{"formula": "BaGdSb", "sg": "I4/mmm", "xc": "DFT (PBE)", "net moment [μB/atom]": 2.62}
{"formula": "trigonal NaYCl₄", "sg": "No. 143", "xc": "r2SCAN+rVV10", "net moment [μB/atom]": 0.00}
{"formula": "hexagonal CuTiN₂", "sg": "No. 194", "xc": "DFT (r2SCAN)", "net moment [μB/atom]": 0.21}
{"formula": "Cs2Pt2Ge", "sg": "Immm", "xc": "DFT (PBE)", "net moment [μB/atom]": 0.00}
{"formula": "cubic ReBe₂", "sg": "No. 227", "xc": "DFT (PBE)", "net moment [μB/atom]": 0.00}
{"formula": "tetragonal Sc₂NbSb₂", "sg": "No. 129", "xc": "r2SCAN+rVV10", "net moment [μB/atom]": 0.00}
{"formula": "cubic La₃Tl", "sg": "No. 221", "xc": "DFT (PBE)", "net moment [μB/atom]": 0.00}
{"formula": "alpha-LiFeO2-type lithium indium oxide", "xc": "DFT (r2SCAN)", "net moment [μB/atom]": 0.00}